{"formula": "MgPo", "sg": "F-43m", "case": "(110) surface", "xc": "DFT-r2SCAN", "E_surf [J/m^2]": 0.30}
{"formula": "Hf2NbSn(010) surface", "sg": "Cmcm", "xc": "DFT-r2SCAN", "E_surf [J/m^2]": 1.68}
{"formula": "Hf3CAs(130) surface", "sg": "Cmcm", "xc": "DFT-r2SCAN", "E_surf [J/m^2]": 1.69}
{"formula": "NaAuTe(11-23) surface", "sg": "P6_3/mmc", "xc": "r²SCAN+rVV10", "E_surf [J/m^2]": 0.38}
{"formula": "scheelite-type YVO4(211) surface", "xc": "DFT-r2SCAN", "E_surf [J/m^2]": 1.03}
{"formula": "SrYScTe4(011) surface", "sg": "P2/m", "xc": "DFT-r2SCAN", "E_surf [J/m^2]": 0.41}
{"formula": "Cu2In2SeS3(11-1) surface", "sg": "C2", "xc": "DFT-r2SCAN", "E_surf [J/m^2]": 0.49}
{"formula": "LaAl(310) surface", "sg": "Cmcm", "xc": "r²SCAN+rVV10", "E_surf [J/m^2]": 1.23}
{"formula": "Mg2CdS3(101) surface", "sg": "Cc", "xc": "r²SCAN+rVV10", "E_surf [J/m^2]": 0.71}
{"formula": "SrPd2Au4(100) surface", "sg": "I4/mmm", "xc": "DFT-r2SCAN", "E_surf [J/m^2]": 1.03}
{"formula": "Ti9GeO20(010) surface", "sg": "C2/m", "xc": "DFT-r2SCAN", "E_surf [J/m^2]": 0.64}
{"formula": "LuCo3Be2(20-21) surface", "sg": "P6/mmm", "xc": "DFT-PBEsol", "E_surf [J/m^2]": 2.54}